Calculated properties

Formula & Case & Method & Remark & Share of the named motion in the band [%] \\
\hline
α-cristobalite SiO$_2$(101) slab bearing 4.9 single silanols (≡Si-OH) per square nanometer of surface & band of the antisymmetric In-C stretch of CH3 bonded to In (mixed with the bend of OH bonded to In and Si; one mode per cell) at the reacting site after the step O-SiMe3* + InMe3 → O-InMe2* + SiMe4 (earlier: SiMe3(NMe2) binds at O-H and loses NMe2 as HNMe2), 1.6 nm² surface cell & r2SCAN+rVV10 & the product may have lower forms; less sure, as it couples to atoms that were held & 63 \\